DFT results

According to r2SCAN, Mg₂RuGa₃ (P6₃/mmc, No. 194) has a CIELAB lightness L* of 78, a CIE 1976 a* coordinate of 0.00, a CIELAB b* (+ yellow, − blue) of 3 and a C* (CIELAB color) of 3.
According to r2SCAN, ScHfSnC (P3̄m1, No. 164) has a CIELAB lightness L* of 77, a CIE 1976 a* coordinate of -2, a CIELAB b* (+ yellow, − blue) of 3 and a C* (CIELAB color) of 4.
At the r2SCAN level, Pt₅GaSn (P4/mmm, No. 123) shows a CIELAB lightness L* of 82, a CIE 1976 a* coordinate of 1, a CIELAB b* (+ yellow, − blue) of -4 and a C* (CIELAB color) of 4.
At the r2SCAN level, NpZn₃P₃ (P6₃/mmc, No. 194) shows a CIELAB lightness L* of 66, a CIE 1976 a* coordinate of 0.00, a CIELAB b* (+ yellow, − blue) of -6 and a C* (CIELAB color) of 6.
According to r2SCAN+U, Sr₂CoTiO₆ (P4/mmm, No. 123) has a CIELAB lightness L* of 61, a CIE 1976 a* coordinate of -4, a CIELAB b* (+ yellow, − blue) of 23 and a C* (CIELAB color) of 24.
According to r2SCAN, Pd₈Cu₂S (Immm, No. 71) has a CIELAB lightness L* of 80, a CIE 1976 a* coordinate of 0.00, a CIELAB b* (+ yellow, − blue) of 2 and a C* (CIELAB color) of 2.
At the r2SCAN level, YV₆Sn₂Ge₄ (P6/mmm, No. 191) shows a CIELAB lightness L* of 73, a CIE 1976 a* coordinate of 1, a CIELAB b* (+ yellow, − blue) of 1 and a C* (CIELAB color) of 2.
According to r2SCAN, NbNiCu (Imm2) has a CIELAB lightness L* of 78, a CIE 1976 a* coordinate of 1, a CIELAB b* (+ yellow, − blue) of -3 and a C* (CIELAB color) of 4.
At the r2SCAN level, BaAu (Pnma, No. 62) shows a CIELAB lightness L* of 73, a CIE 1976 a* coordinate of -1, a CIELAB b* (+ yellow, − blue) of 25 and a C* (CIELAB color) of 25.
At the r2SCAN level, Tm₄Ir₇Ge₆ (Im3̄m, No. 229) shows a CIELAB lightness L* of 75, a CIE 1976 a* coordinate of -2, a CIELAB b* (+ yellow, − blue) of -3 and a C* (CIELAB color) of 3.
According to r2SCAN, Pt₂CuZn₃ (P3̄m1, No. 164) has a CIELAB lightness L* of 85, a CIE 1976 a* coordinate of 4, a CIELAB b* (+ yellow, − blue) of 17 and a C* (CIELAB color) of 18.
According to r2SCAN, Ba₂SrIn₃ (Cmmm, No. 65) has a CIELAB lightness L* of 83, a CIE 1976 a* coordinate of -2, a CIELAB b* (+ yellow, − blue) of 0.00 and a C* (CIELAB color) of 2.
According to r2SCAN, CaIn₈ (I4/mmm, No. 139) has a CIELAB lightness L* of 95, a CIE 1976 a* coordinate of 0.00, a CIELAB b* (+ yellow, − blue) of 0.00 and a C* (CIELAB color) of 1.
According to r2SCAN, NiCu₂Sn₄ (C2/m, No. 12) has a CIELAB lightness L* of 86, a CIE 1976 a* coordinate of 1, a CIELAB b* (+ yellow, − blue) of 0.00 and a C* (CIELAB color) of 1.
According to r2SCAN, Ni₂CuAl (I4/mmm, No. 139) has a CIELAB lightness L* of 80, a CIE 1976 a* coordinate of 2, a CIELAB b* (+ yellow, − blue) of 5 and a C* (CIELAB color) of 6.
According to r2SCAN, Pt₂TiGa (Pmmn, No. 59) has a CIELAB lightness L* of 76, a CIE 1976 a* coordinate of 3, a CIELAB b* (+ yellow, − blue) of -1 and a C* (CIELAB color) of 4.
According to r2SCAN+rVV10, WMo₃Te₂Se₂S₄ (P3m1, No. 156) has a CIELAB lightness L* of 70, a CIE 1976 a* coordinate of -1, a CIELAB b* (+ yellow, − blue) of -4 and a C* (CIELAB color) of 4.
At the r2SCAN level, MoZn₂ (Fd3̄m, No. 227) shows a CIELAB lightness L* of 80, a CIE 1976 a* coordinate of -3, a CIELAB b* (+ yellow, − blue) of -3 and a C* (CIELAB color) of 4.
According to r2SCAN, Ni3Zn2In (P4/mmm) has a CIELAB lightness L* of 75, a CIE 1976 a* coordinate of 4, a CIELAB b* (+ yellow, − blue) of 19 and a C* (CIELAB color) of 20.
According to r2SCAN, BaMg5Au3 (Cmcm) has a CIELAB lightness L* of 86, a CIE 1976 a* coordinate of 2, a CIELAB b* (+ yellow, − blue) of 2 and a C* (CIELAB color) of 3.
At the r2SCAN level, AgZn₃ (P6₃/mmc, No. 194) shows a CIELAB lightness L* of 84, a CIE 1976 a* coordinate of -1, a CIELAB b* (+ yellow, − blue) of -6 and a C* (CIELAB color) of 6.
According to r2SCAN, Y₂CuAg (Fm3̄m, No. 225) has a CIELAB lightness L* of 69, a CIE 1976 a* coordinate of 5, a CIELAB b* (+ yellow, − blue) of 8 and a C* (CIELAB color) of 9.
According to r2SCAN, B2 YZn (Pm-3m) has a CIELAB lightness L* of 76, a CIE 1976 a* coordinate of 1, a CIELAB b* (+ yellow, − blue) of 0.00 and a C* (CIELAB color) of 1.
At the r2SCAN+rVV10 level, Ca₂LaInN (P4/mmm, No. 123) shows a CIELAB lightness L* of 67, a CIE 1976 a* coordinate of -1, a CIELAB b* (+ yellow, − blue) of -3 and a C* (CIELAB color) of 3.
At the r2SCAN+rVV10 level, Pt₃Bi₄ (C2/m, No. 12) shows a CIELAB lightness L* of 85, a CIE 1976 a* coordinate of 0.00, a CIELAB b* (+ yellow, − blue) of 6 and a C* (CIELAB color) of 6.
According to r2SCAN, CaNi₂SiP (P4/nmm, No. 129) has a CIELAB lightness L* of 76, a CIE 1976 a* coordinate of -1, a CIELAB b* (+ yellow, − blue) of 13 and a C* (CIELAB color) of 13.
At the r2SCAN level, Y2PtZn (Amm2) shows a CIELAB lightness L* of 80, a CIE 1976 a* coordinate of 1, a CIELAB b* (+ yellow, − blue) of 13 and a C* (CIELAB color) of 13.
At the r2SCAN level, RhGe (P2₁/c, No. 14) shows a CIELAB lightness L* of 76, a CIE 1976 a* coordinate of 1, a CIELAB b* (+ yellow, − blue) of 1 and a C* (CIELAB color) of 1.
According to r2SCAN, Mo2IrPd (Pmm2) has a CIELAB lightness L* of 82, a CIE 1976 a* coordinate of -1, a CIELAB b* (+ yellow, − blue) of -1 and a C* (CIELAB color) of 1.
According to r2SCAN, CaSc₂Pt₂ (I4/mmm, No. 139) has a CIELAB lightness L* of 74, a CIE 1976 a* coordinate of 0.00, a CIELAB b* (+ yellow, − blue) of 16 and a C* (CIELAB color) of 16.
At the r2SCAN level, Pt₇Sn (Fm3̄m, No. 225) shows a CIELAB lightness L* of 85, a CIE 1976 a* coordinate of -1, a CIELAB b* (+ yellow, − blue) of 5 and a C* (CIELAB color) of 5.
According to r2SCAN, Ba₃Pd₄As₄ (Pmmm, No. 47) has a CIELAB lightness L* of 66, a CIE 1976 a* coordinate of -3, a CIELAB b* (+ yellow, − blue) of -1 and a C* (CIELAB color) of 3.